crystal & method & remark & result & observed \\
\hline
Si0.75Ge0.25/Si heterojunction on Ge(001) & HSE06 + spin-orbit coupling & - & electron barrier from the first layer into the second -0.196 eV; hole barrier from the first layer into the second 0.127 eV; calculated first layer's gap 0.537 eV; calculated second layer's gap 0.469 eV & the interface of Si with Si0.75Ge0.25: conduction band offset 20 meV (Si0.75Ge0.25's edge is the higher, film, SiGe compressively strained on unstrained Si, type II, heavily doped, uncertainty at least 60 meV, X-ray photoelectron spectroscopy), valence band offset 180 meV (Si0.75Ge0.25's edge is the higher, film, strained, on unstrained Si (y = 0), error 60 meV, in situ x-ray photoemission) \\
InP/ZnTe on InAs0.5P0.5(110) & HSE06 + spin-orbit coupling & this method failed a lab check: barrier for electrons & electron barrier from the first layer into the second 1.26 eV & - \\
In0.125Ga0.875N/In0.3125Al0.6875N heterojunction on GaN(0001) & HSE06 + spin-orbit coupling & - & electron barrier from the first layer into the second 0.145 eV; calculated first layer's gap 2.75 eV; calculated second layer's gap 2.91 eV & - \\
Ge/In0.0625Al0.8125Ga0.125As heterojunction on GaAs(110) & HSE06 + spin-orbit coupling & this method failed a lab check: barrier for electrons & electron barrier from the first layer into the second 0.120 eV & - \\
KTaO3/KNbO3 heterojunction on SrTiO3(001) & a dielectric-dependent hybrid + spin-orbit coupling & this method failed a lab check: barrier for electrons & electron barrier from the first layer into the second -0.672 eV & - \\
GaAs/Al0.75Ga0.25As heterojunction on GaAs(001) & HSE06 + spin-orbit coupling & - & electron barrier from the first layer into the second 0.223 eV; hole barrier from the first layer into the second 0.434 eV; calculated first layer's gap 1.30 eV; calculated second layer's gap 1.96 eV & - \\
In0.1875Al0.75Ga0.0625As/GaAs heterojunction on GaAs(001) & HSE06 + spin-orbit coupling & - & electron barrier from the first layer into the second -0.178 eV; hole barrier from the first layer into the second -0.358 eV; calculated first layer's gap 1.84 eV; calculated second layer's gap 1.30 eV & - \\
Al0.5625Ga0.4375Sb/In0.0625Ga0.9375As0.3125Sb0.6875 on GaSb(001) & HSE06 + spin-orbit coupling & - & electron barrier from the first layer into the second -0.734 eV; hole barrier from the first layer into the second -0.198 eV; calculated first layer's gap 1.23 eV; calculated second layer's gap 0.301 eV & - \\